Crystal; Space group; Functional; Remark; Hole conductivity effective mass (directional harmonic mean) [m₀]
Ca2AlTaO6; I4/m; DFT-LDA; doubtful; 1.880